Computed values

| Crystal | System | Method | Remark | log10 of the uptake rate ratio of Cu(111) to SiO₂ at 150 °C | log10 of the uptake rate ratio of Cu(111) to SiO₂ at 250 °C | log10 of the uptake rate ratio of Cu(111) to SiO₂ at 350 °C |
|---|---|---|---|---|---|---|
| clean copper (111) versus OH-terminated amorphous SiO₂ (4.1 OH/nm²) | initial uptake of pentakis(dimethylamido)tantalum after the inhibitor acetylacetone (enol) (100 Pa; a layer with a one-molecule gap in each cell wherever it stays), precursor pressure at the surface 10 Pa | transition-state theory on r²SCAN+rVV10 (no better than guessing on published processes) | this method missed its lab check on sticking probabilities; first steps on ideal surfaces, not a film's selectivity; one patch of a glass that a learned potential made; the slab has a lower form; this approach missed its lab check on selectivity; uptake on Cu(111) may be too high | -1.4 | -2.2 | -2.7 |